First-principles data

Within r²SCAN0, orthorhombic GdAlO<sub>3</sub> is found to have a ΔE<sub>f</sub> of -3.64 eV/atom. In the lab, GdAlO3 (Pnma) shows a formation enthalpy of -1785 kJ/mol, or -3.7001 eV/atom (perovskite, 298 K).